Computed values

triclinic H3IO2 (space group P1)
functional: PBE+D3
net magnetization: 0.00 μ_B/atom